Simulation summary

| Compound | Space group | Functional | Result |
|---|---|---|---|
| BaPbF6 | R-3, No. 148 | r2SCAN meta-GGA | modulus of rigidity (G) 24 GPa; elastic modulus 60 GPa |
| TbIrGe | Pnma, No. 62 | r2SCAN meta-GGA | E_f -1.02 eV per atom |
| KNi2CoO6 | Cmcm, No. 63 | r2SCAN+U | B_0 76 GPa |
| MgZnSi2P4 | Pc | an optimally tuned hybrid (PBE-based) | tuned amount of Fock exchange in the short range 26.2 %; WF spread Ω for the orbital used to tune the hybrid 2.72 Å² |